Calculated properties

Within MS-B86bl, Zr at the Nb position (12-fold site) in tetragonal Nb₅Se₄ in I4/m, #87 (substitution level 1/15) (remark: doubtful: it includes the strain energy of another functional's geometry) is found to have an energy of substitution of -0.29 eV. Within HSE06, the (001) face of cubic LaFeF₆ in Fm-3m, #225 (thickness t = 4.3 Å) is found to have an average nearest-neighbor distance ⟨dNN⟩ of 1.978 Å, a vertical distance between the film's topmost and bottommost nuclei of 3.621 Å and a smallest interatomic separation of 1.811 Å. Within HSE06, the (110) face of tetragonal Mg₅Ag₄Cu in P4/mmm, #123 (thickness t = 9.1 Å) (remark: doubtful: it includes the strain energy of another functional's geometry) is found to have a specific surface energy of 0.93 J/m^2. As at the N position in triclinic La₅NO₂S₄ in P-1, #2 (substitution level 1/4) was studied in HSE06, where its cell parameter a equals 4.136 Å, its unit cell dimension b equals 8.249 Å, its lattice parameter c equals 16.70 Å, its average of the 4 shortest interatomic distances from the doping site equals 2.749 Å and its relative change in volume per atom equals 2.692 %. MnAuSe4 in P2/m was studied in PET-OMat-S (machine-learned potential), where its formation energy per atom equals -0.25 eV per atom. Within PBEsol, monoclinic K₂AlGaSe₄ in C2, #5 is found to have a polycrystalline P-wave velocity of 2.832 km/s, a polycrystalline transverse sound velocity of 1.563 km/s and a θD from elastic constants of 168.5 K. Within PET-OMat-S (machine-learned potential), a neutral Al vacancy in tetragonal NbRu₃Al₂ in P4/mmm, #123 (24 atoms per supercell, pure elements as reference) is found to have an E_form of 4.12 eV. Within HSE06, Ta at the Sc position (4-fold site) in orthorhombic Sc₅Co₂Te in Fmmm, #69 (substitution level 1/20) is found to have an energy of substitution of 0.08 eV. SrLaAuGe in F-43m was studied in SG4, where its density of states within about 0.4 eV of the Fermi energy equals 0.349 states/eV per atom. tetragonal ordered NbW₀.₂₅Mo₀.₇₅ in P4/mmm, #123 was studied in PBEsol, where its density of states within about 0.4 eV of the Fermi energy equals 0.686 states/eV per atom. Sn substituting for Ga (9-fold site) in Hf3Co2Ga4 in P-6 (8.33% Sn) was studied in LDA, where its density of states within about 0.4 eV of the Fermi energy equals 0.490 states/eV per atom. Within AM05, the (100) surface of LaRhAsO in P4/nmm (6.1 Å film) is found to have a density of states within about 0.2 eV of the Fermi energy of 0.517 states/eV per atom. The (110) face of cubic CoNiAs in F-43m, #216 (thickness t = 5.7 Å) was studied in PBEsol+DMFT, where its calculated band gap Eg equals 0.00 eV. MgAl2Se2Te2 in C2 was studied in PET-OMat-S+D3(BJ) (machine-learned potential), where its bulk modulus K equals 34 GPa. orthorhombic NbRu₆Al₅ in Immm, #71 was studied in MACE-MPA-0 (machine-learned potential) (remark: without LO-TO splitting), where its highest phonon wavenumber at q = 0 (without LO–TO splitting) equals 322 cm⁻¹. Within r²SCAN+rVV10, 6R-TaS₂ is found to have a cell parameter a of 3.343 Å and a lattice parameter c of 35.98 Å. Measurements on TaS2 (R3m) find a = 3.335, c = 35.85 Å (hR6, hexagonal cell). Within PET-MAD-S 1.6 (machine-learned potential), AlGa4NP4 in Cm is found to have an atomic volume of 18.1 Å3/atom. Within PET-OMat-S (machine-learned potential), tetragonal MgVCo₂ in P4/mmm, #123 is found to have a lowest zone-center optical phonon frequency (negative if imaginary) of 152.0 cm⁻¹. The (010) face of orthorhombic NaLiTe in Pnma, #62 (thickness t = 6.8 Å) was studied in GW (G₀W₀@PBEsol), where its calculated minimum direct energy gap equals 3.771 eV. Within r2SCAN, Hg at the In position (next to 11 Ag and 1 In) in orthorhombic Ag₁₃In₃ in Amm2, #38 (substitution level 1/6) is found to have an energy of substitution of 0.26 eV. Within vdW-DF2, a neutral B vacancy (site 1 of 5) in monoclinic Al₃B₅N₅P₃ in Cm, #8 (32-atom supercell) (remark: doubtful: the moment doesn't fit the electron count, so bands are partly filled on this k-mesh) is found to have a calculated largest spacing between adjacent energy levels near the Fermi level of 1.416 eV and a calculated ε(lowest unoccupied) − ε(highest occupied) of 0.000 eV. A neutral La vacancy in tetragonal La₂AgCu₃As₄ in P-4m2, #115 (30-atom supercell) was studied in HSEsol, where its density of states within about 0.4 eV of the Fermi energy equals 0.209 states/eV per atom. A neutral Co-on-Rh antisite defect in cubic RhCo₃N in Pm-3m, #221 (40 atoms per supercell, pure elements as reference) was studied in PET-OMat-S (machine-learned potential), where its E_form equals -0.05 eV. The (010) surface of Sn5S6 in C2/m (11.2 Å film) was studied in MACE-MPA-0 (machine-learned potential), where its specific surface energy equals 0.40 J/m^2.